r2SCAN+rVV10 run on Sb₄As₂Se₃ [P-3m1] finished: modulus of rigidity (G) = 21 GPa, modulus of elasticity in tension = 53 GPa
r2SCAN+U run on MnAsO4 [P21/c] finished: modulus of rigidity (G) = 46 GPa, modulus of elasticity in tension = 114 GPa
r2SCAN+rVV10 run on CsMgAlF₆ [Imma] finished: modulus of rigidity (G) = 45 GPa, modulus of elasticity in tension = 110 GPa
DFT-r2SCAN run on Pd4CuAl [C2/m] finished: modulus of rigidity (G) = 60 GPa, modulus of elasticity in tension = 161 GPa
DFT-r2SCAN run on La₈Hf₁₅FeIr₁₆ [P-4m2] finished: modulus of rigidity (G) = 30 GPa, modulus of elasticity in tension = 85 GPa
r2SCAN+U run on Ba3Cr4Sb(PO4)8 [P1] finished: modulus of rigidity (G) = 43 GPa, modulus of elasticity in tension = 107 GPa
r2SCAN+rVV10 run on La6Ir3Sn [P21/m] finished: modulus of rigidity (G) = 18 GPa, modulus of elasticity in tension = 50 GPa
DFT-r2SCAN run on MgV₅O₁₀ [P-1] finished: modulus of rigidity (G) = 88 GPa, modulus of elasticity in tension = 229 GPa
DFT-r2SCAN run on Y₂Te₅O₁₃ [P-1] finished: modulus of rigidity (G) = 28 GPa, modulus of elasticity in tension = 68 GPa
DFT-r2SCAN run on Nb₃Ru₄Zn [P4/mmm] finished: modulus of rigidity (G) = 99 GPa, modulus of elasticity in tension = 261 GPa
r2SCAN+rVV10 run on CeScSi [I4/mmm] finished: modulus of rigidity (G) = 41 GPa, modulus of elasticity in tension = 102 GPa
DFT-r2SCAN run on CaRh6Si3As [P-6m2] finished: modulus of rigidity (G) = 87 GPa, modulus of elasticity in tension = 228 GPa
DFT-r2SCAN run on Rb₂Ga₂B₂P₄O₁₆(OH)₂ [P-1] finished: modulus of rigidity (G) = 45 GPa, modulus of elasticity in tension = 112 GPa
DFT-r2SCAN run on MoCo [R-3m] finished: modulus of rigidity (G) = 91 GPa, modulus of elasticity in tension = 241 GPa
DFT-r2SCAN run on K₂PbIn₂O₆ [C2/m] finished: modulus of rigidity (G) = 39 GPa, modulus of elasticity in tension = 100 GPa
r2SCAN+rVV10 run on CuPS [Pnma] finished: modulus of rigidity (G) = 44 GPa, modulus of elasticity in tension = 114 GPa
DFT-r2SCAN run on Cu₂NiSnO₄ [C2/m] finished: modulus of rigidity (G) = 48 GPa, modulus of elasticity in tension = 131 GPa
DFT-r2SCAN run on SrSn₂O₃ [Pnma] finished: modulus of rigidity (G) = 20 GPa, modulus of elasticity in tension = 53 GPa
DFT-r2SCAN run on CaAg₂In [Fm-3m] finished: modulus of rigidity (G) = 20 GPa, modulus of elasticity in tension = 53 GPa
r2SCAN+rVV10 run on Sc₃ZrO₆ [P2₁/m] finished: modulus of rigidity (G) = 97 GPa, modulus of elasticity in tension = 252 GPa
r2SCAN+rVV10 run on LaAgOTe [P4/nmm] finished: modulus of rigidity (G) = 35 GPa, modulus of elasticity in tension = 90 GPa
DFT-PBEsol run on LaRuSi₃ [I4mm] finished: modulus of rigidity (G) = 67 GPa, modulus of elasticity in tension = 170 GPa
DFT-PBEsol run on FeSi-type CrGe finished: modulus of rigidity (G) = 101 GPa, modulus of elasticity in tension = 253 GPa
DFT-r2SCAN run on Zr6N5 [C2/m] finished: modulus of rigidity (G) = 125 GPa, modulus of elasticity in tension = 316 GPa
DFT-r2SCAN run on NiIr₇N₁₆ [P1] finished: modulus of rigidity (G) = 206 GPa, modulus of elasticity in tension = 516 GPa
r2SCAN+rVV10 run on In₄SnSe₈ [P-4] finished: modulus of rigidity (G) = 15 GPa, modulus of elasticity in tension = 38 GPa
DFT-r2SCAN run on K₂Nb₅O₉ [P4/mmm] finished: modulus of rigidity (G) = 109 GPa, modulus of elasticity in tension = 276 GPa
r2SCAN+rVV10 run on CuBe2GaS4 [I-42m] finished: modulus of rigidity (G) = 52 GPa, modulus of elasticity in tension = 132 GPa
DFT-r2SCAN run on Sc₂Ir₅GeB₂ [P4/mbm] finished: modulus of rigidity (G) = 122 GPa, modulus of elasticity in tension = 315 GPa
DFT-r2SCAN run on Ti4NiAg [P4/mmm] finished: modulus of rigidity (G) = 55 GPa, modulus of elasticity in tension = 146 GPa
DFT-r2SCAN run on ZrWMo [Imma] finished: modulus of rigidity (G) = 76 GPa, modulus of elasticity in tension = 204 GPa
DFT-r2SCAN run on CaRuO₄ [P-1] finished: modulus of rigidity (G) = 40 GPa, modulus of elasticity in tension = 105 GPa